1. Ni on the Si site at the (131) twin boundary in C54 TiSi2, areal solute density 1/0.73 nm⁻², indices referred to a cell with a < b < c: RPBE (remark: not checked against measurements) energy of the solute at its most stable segregation site minus that on a substitutional site in bulk TiSi2 -1.08 eV
2. clean (110) surface of GaSb, reaction As(CH3)3(g) → As(CH3)2* + CH3* (dissociative adsorption; As(CH3)2 goes to the Sb atom and CH3 to the Ga atom) at two bonded surface atoms (bare Ga and bare Sb), surface supercell of 1.58 nm²: RPBE//r2SCAN+rVV10 (remark: r2SCAN+rVV10 missed its lab check on barriers; a lower path may exist; one fragment hasn't reached its own site) energy barrier measured from the adsorbed state 2.17 eV, relative energy of the transition state (zero = separated reactants) 2.05 eV
3. Hf on Si's site near the interface of pseudomorphic Si0.75Ge0.25 on Si(001), 2.0 Å into the Si from interface 1, at a site bonded to 4 Si: HSE (remark: one site in one model) total spin magnetization in charge state 0 0.00 Bohr magnetons, Hf–Si bond length, the shortest bond of the Hf atom, in charge state 0 2.591 angstrom, Q(Hf) from IAO analysis, charge state 0 0.91 e
4. clean InP(110), surface P atom (bonded to 2 F and N of the adsorbate; 0.8 Å above the adsorbate-free surface's top heavy atom) beside reacted NF3 (split into N (on In and P), 2 × F (on P) and F (on In)), coverage 0.68 × 10¹⁴ cm⁻²: HSE06 ΔSCF on r2SCAN+rVV10 geometries (remark: its lab check passed, but had no case like this; other products may be lower) binding energy Eb of the phosphorus 2p3/2 level with respect to the vacuum level of the surface without adsorbates (calibrated to one measured line) 137.84 eV, P 2p3/2 core-level shift with respect to the substrate line 4.50 eV
5. amorphous Ga-Zn oxide (Ga:Zn = 2:1), O atom (neighbours Zn at 1.96 Å (which has 5 O), Zn at 1.98 Å (5 O), Ga at 2.00 Å (4 O), Zn at 2.02 Å (4 O)), defect-free, quenched sample 2, 1 eV broadening, energy scale calibrated to ZnO's measured peak: LAK with a full core hole on r2SCAN geometries (remark: such values missed their lab check; a learned potential made the glass) O K-edge onset energy (σ = 0.25 Mb) 532.03 eV, centroid energy of the O K-edge absorption spectrum between 528 and 548 eV 538.81 eV, O K-edge XAS peak position (1st of 3 peaks) 535.8 eV, absorption peak position E_peak at the O K edge (peak 2 of 3) 539.2 eV, O K-edge absorption peak energy (3rd of 3 peaks) 546.3 eV
6. amorphous InGaZnO4 with a surface OH density of 6.9 nm⁻², band of the bend of OH bonded to Ga and In (the 2nd highest in wavenumber of 4 such; one mode per cell) at the reacting site before the step O-H* + WF6 → O-WF5* + HF, simulation cell of 1.2 nm²: r2SCAN+rVV10 (remark: not checked against measurements; one small patch, and a learned potential made the glass) absolute IR intensity A per cell (E-field perpendicular to the surface) 8.2 km/mol
7. clean, 2×1-reconstructed (001) face of germanium, band of the umbrella of GeH3 bonded to Ge (one mode per cell) at the reacting site after the step GeH4(g) → GeH3* + H* (at the two atoms of one dimer (bare Ge and bare Ge)), simulation cell of 2.6 nm²: rev-vdW-DF2 (remark: the product may have lower forms) ν̃_harm 742 1/cm
8. α-cristobalite SiO2(101) surface with 4.9 single silanol groups per nm², band of the bend of OH bonded to Hf and Si (one mode per cell) at the reacting site after the step O-SiMe3* + HfCl4 → O-HfCl3* + SiMe3Cl (earlier: SiMe3(NMe2) binds at O-H and loses NMe2 as HNMe2), simulation cell of 1.6 nm²: rev-vdW-DF2 (remark: such values missed their lab check in r2SCAN+rVV10; the product may have lower forms) ν̃_harm 1124 1/cm
9. cubic zinc selenide, Sc on the Zn site: HSE (remark: a further charge may be stable; this method missed its lab check) highest stable charge state 1 e, lower limit of the stable charge states 0.00 e
10. SiH3SiH2SiH2 adsorbed on the mixed cobalt/silicon-terminated (100) face of CoSi already covered with 3.4 CO species per square nanometer, A = 1.17 nm²: r2SCAN+rVV10//rev-vdW-DF2 (remark: the same calculation in rev-vdW-DF2 missed its lab check on clean surfaces; an adsorbate has partly split; the slab's lower magnetic state isn't used) formation energy w.r.t. SiH4(g) + H2(g) -3.19 eV
11. gamma-indium monoselenide (R3m), Te on the Se site, Wyckoff 3a site with 3 In neighbours, mean distance 2.65 Å, chemical potentials set to the elemental phases: rev-vdW-DF2 with HSE06 band edges (remark: not checked against measurements) formation energy for EF in the middle of the band gap 0.51 eV, q minimizing the formation energy E_f(q) at EF = Eg/2 above the VBM 0.00 e
12. CoH(PF3)4 on Si-terminated CoSi2(111) with 6.1 Co atoms per nm² preadsorbed, A = 1.49 nm²: r2SCAN+rVV10//rev-vdW-DF2 (remark: the same calculation in rev-vdW-DF2 missed its lab check on clean surfaces; may include the slab's own magnetism; an adsorbed state may be short-lived; it binds differently on the clean surface) weakening of adsorption relative to the clean surface (positive if weaker) -0.53 eV
13. a free-standing (100) film of 6 cation layers cut from antipolar orthorhombic (Pbca) HfO2, indexed on a 10.0 × 5.2 × 5.0 Å cell, with 2 NH3 taken up on each face per 26 Å² cell: HSE06 on r2SCAN+rVV10 geometries (remark: not checked against measurements; the bare film is only metastable) binding energy per adsorbed NH3 relative to the pristine film (negative for favorable binding) -1.077 eV
14. a-InGaZnO (In:Ga:Zn = 4:2:3), In atom (neighbours O at 2.07, 2.08, 2.08, 2.23 and 2.38 Å; nearest metal In at 2.97 Å; 6.09 Å from the defect) at an O vacancy holding one H (charge 0; as H on metal; the missing O was bonded to 2 In and 1 Zn; nearest metals Zn at 1.8 Å, In at 1.8 Å, In at 3.3 Å, Ga at 3.5 Å and In at 3.5 Å): LAK on r2SCAN geometries (remark: not checked against measurements; a learned potential made the glass; it may ionize in a larger cell; the isotropic part lacks core polarization; this form is never the stable one in HSE06) A_iso(¹¹⁵In) 47.4 MHz, ¹¹⁵In hyperfine coupling tensor principal component (smallest in magnitude) 45.1 MHz, intermediate-magnitude principal value of the ¹¹⁵In hyperfine tensor 46.7 MHz, ¹¹⁵In HFCC (largest-magnitude principal component) 50.3 MHz
15. amorphous In-Ga-O with In:Ga = 1:5, In atom (neighbours O at 2.15, 2.15, 2.18, 2.20, 2.26 and 2.41 Å; nearest metal Ga at 2.98 Å; 4.31 Å from the defect) at an O vacancy holding one H (charge 0; as H on metal; the missing O was bonded to 4 Ga; nearest metals Ga at 1.9 Å, Ga at 2.1 Å, Ga at 2.5 Å, Ga at 2.5 Å and Ga at 2.6 Å): HSE06 on r2SCAN geometries (remark: a learned potential made the glass; it may ionize in a larger cell; this form is never the stable one in HSE06) l = 0 component of the spin population in the atom's PAW augmentation sphere 0.006 electrons, p component of the local spin magnetization in the PAW sphere 0.002 electrons, local d spin magnetization in the PAW sphere 0.001 electrons
16. lone Pd adatom at a step of Ta(110) whose edge runs along a close-packed row: r2SCAN+rVV10 (remark: this method missed its lab check on barriers; the program warned about an electronic state; the slab's magnetism may be an artefact) migration barrier on the upper terrace, by hopping 0.548 eV, descent saddle-point energy for the hop mechanism, relative to the upper-edge adsorption site 1.180 eV, Schwoebel barrier for hopping over the step edge (descent saddle less terrace saddle) 0.771 eV, step-descent barrier by exchange, from the upper step edge 1.120 eV, additional step-edge barrier for exchange descent, taken as descent saddle energy minus terrace saddle energy 0.710 eV
17. ordered Hf0.5Zr0.5O2 (Pc), Ti on the Hf site neighboring F on the O site, polar orthorhombic phase, Hf and Zr in alternate (001) planes, charge +1, on the O site with 2 Hf at 2.04 to 2.13 Å and 1 Zr at 2.17 Å, atom: F with 1 Hf at 2.11 Å, 1 Zr at 2.27 Å, 1 Ti at 2.34 Å and 5 O at 2.45 to 2.71 Å, part of the defect: HSE06 ΔSCF on r2SCAN geometries (remark: such values missed their lab check, which had only other elements) ΔEB(F 1s) relative to F_O (q = +1) -0.35 eV
18. α-Al2O3 (R-3c), interstitial Ni, charge +2, spin 1, about S6 symmetry, nucleus: Al with 6 O at 1.81 to 2.08 Å, 2.83 Å from the atom with the most spin, mean of 6 alike: r2SCAN on HSE06 geometries spin density integrated over the atom's Voronoi cell -0.001 electrons
19. Se-substituted N dangling bond with two Si back-bonds near the Si3N4/polar GaN interfaces, N-face (000-1) GaN/a-Si3N4 interface 2, 2.5 Å into the Si3N4: TASK (remark: one site in one model; the glass itself may hold the carrier; the same calculation in HSE06 missed its lab check) thermodynamic charge transition level ε(+2/+1) referenced to the GaN valence band maximum 0.87 eV
20. thermal atomic layer deposition of NiSi from Ni(PF3)4 followed by SiH2I2 on the mixed Ni/Si-terminated NiSi(111) surface, doses: 10 Pa for 2 s then 100 Pa for 10 s, with 5 s purges: a mean-field microkinetic model on rev-vdW-DF2 (worse than guessing on published processes) (remark: this model missed its lab check; some by-products' volatility is assumed; no growth of NiSi; that may be false, as this functional puts deposition too far uphill; not yet steady) net growth per cycle of nickel at a deposition temperature of 200 °C 0.00 atoms/nm², net growth per cycle of silicon at a deposition temperature of 200 °C 0.00 atoms/nm²
21. thermal ALD of Ir on Ir(111) from IrH(PF3)4, then (CH3)2NNH2, doses: 10 Pa for 2 s then 100 Pa for 10 s, with 5 s purges: a mean-field microkinetic model on r2SCAN+rVV10//rev-vdW-DF2 (worse than guessing on published processes) (remark: this model missed its lab check; no growth of Ir; that may be false, as this functional puts deposition too far uphill; the precursor alone deposits more if its residues can form a compound; not yet steady; a gap in growth may be false, as a full layer can jam in the model) net growth per cycle of iridium at a deposition temperature of 400 °C 0.016 atoms/nm²
22. Nb_5 cluster on a 1T-HfS2 monolayer, most favorable stacked or standing-up configuration: r2SCAN+rVV10 min. d(Nb–Nb), intracluster 2.46 angstrom, shortest interatomic distance to S in the surface 2.24 angstrom, overall charge state of the cluster from Bader charge analysis 3.19 e, net spin magnetization of the cluster by Hirshfeld partitioning 0.7 Bohr magnetons, cluster adhesion energy referenced to the unrelaxed gas-phase cluster in its supported shape (positive means bound) 10.95 eV
23. H-containing In_Si complex near the SiO2/Si(001) interface (model no. 3), z = 3.4 Å into Si, with z = 0 at interface 1: HSE (remark: one site in one model; one charge is only metastable; the passivant doesn't stay bonded at the defect; its rebonding leaves an atom further out short of a bond; its depth differs with its charge; this method missed its lab check) defect level (0/-1) above EV of silicon 1.78 eV, defect level (0/-2) above EV of silicon 1.44 eV
24. gaseous Cu(PF3), name: (trifluorophosphine)copper: binary-encounter-Bethe (BEB) theory on G0W0 levels//ωB97X-D3(BJ) (remark: not checked against measurements) total electron-impact ionization cross section at 8 eV 0.447 Å², total electron-impact ionization cross section at 10 eV 0.934 Å², total electron-impact ionization cross section at 12 eV 1.56 Å², total electron-impact ionization cross section at 15 eV 2.39 Å², total electron-impact ionization cross section at 20 eV 3.76 Å², total electron-impact ionization cross section at 30 eV 6.42 Å²